Simulation summary

r2SCAN+rVV10 gives C16Co2F24Se8 (P-1) a calculated electronic band gap of 0.53 eV.
optB88-vdW predicts that Sn3SSeTe (C2/m) (C2 order with 57% unlike pairs) (remark: doubtful: the cell's symmetry or starting geometry may have kept it from a lower structure) has an average volume per atom of 29.7 Å^3/atom.
PBEsol gives tetragonal FeIrScB$_{2}$ (No. 119) a net magnetization of 0.23 Bohr magnetons per atom.
HSE06 gives B3 MgSe (under biaxial strain of +3% in the (001) plane, other dimensions fixed) a calculated electronic band gap of 3.31 eV. In the lab, unstrained MgSe (zincblende, F-43m) shows a band gap of 4.0 eV.
HSE12s gives monoclinic MoPb$_{3}$O$_{6}$ (No. 12) (biaxial ε$_{∥}$ = -1%, (001) plane) a calculated electronic band gap of 2.09 eV.
r2SCAN predicts that trigonal ordered Hg$_{0.5}$Cd$_{0.5}$S$_{0.5}$Se$_{0.5}$ (No. 156) (with the lattice vectors of HgZnSSe) has an average distance from each atom to its closest neighbor of 2.497 angstrom and a Cd-site bond length averaged over the 4 nearest neighbours of 2.530 angstrom.
r2SCAN+D3(BJ) gives triclinic SnAl$_{2}$Si$_{3}$O$_{11}$ (No. 1) an average volume per atom of 13.2 Å^3/atom.
PBEsol predicts that orthorhombic AuRbSe (No. 63) (biaxial ε$_{∥}$ = -1%, (001) plane) has a calculated electronic band gap of 1.68 eV.
r2SCAN gives tetragonal Pd$_{4}$W (No. 87) a density ρ of 13.68 g cm⁻³, an average distance from each atom to its closest neighbor of 2.713 angstrom, an a-axis length of 6.215 angstrom, a cell length c of 3.832 angstrom and a Pd-site bond length averaged over the 12 nearest neighbours of 2.760 angstrom.
mBEEF gives tetragonal Au$_{3}$V (No. 139) (remark: not the ground state) a DOS near E$_{F}$ (about ±0.2 eV) of 0.721 states/eV per atom, a mean Fermi velocity ⟨v$_{F}$⟩ of 3.389 10⁵ m/s, a spin polarization around the Fermi energy of 42.76 % and a highest spin moment of any atom of 2.321 μB.
PBEsol predicts that rhombohedral AuCu$_{3}$S$_{2}$ (No. 155) has a reciprocal of the direction-averaged inverse hole effective mass of 1.200 mₑ, a modulus of rigidity (Hill average) of 8.50 GPa, a Hill Young's modulus E$_{H}$ of 24.53 GPa, a single-crystal elastic constant C11 of 122.5 GPa and a single-crystal elastic constant C12 of 92.33 GPa.
optPBE-vdW gives cubic Sn$_{4}$PtIr$_{3}$Mn$_{4}$ (No. 215) (up-up-down-down spin configuration) (remark: doubtful) an energy difference ΔE with respect to the FM-initialised solution of -70.72 meV per Mn atom.
PET-OMat-S (machine-learned potential) predicts that orthorhombic ordered NiGe$_{0.5}$Si$_{0.5}$ (No. 26) (+0.8% axial strain in the [100] direction) has an average volume per atom of 12.9 Å^3/atom.
PBEsol predicts that tetragonal Ni$_{4}$PtRu$_{2}$Mn (No. 123) has a net magnetization of 0.21 Bohr magnetons per atom.
r2SCAN predicts that tetragonal In$_{3}$CuLu$_{4}$ (No. 123) (biaxial ε$_{∥}$ = +1.6%, (001) plane) has a strain perpendicular to the (001) plane of -2.066 %.
MACE-MPA-0 (machine-learned potential) gives trigonal ZnPtPdTe$_{6}$ (No. 149) an average volume per atom of 26.0 Å^3/atom.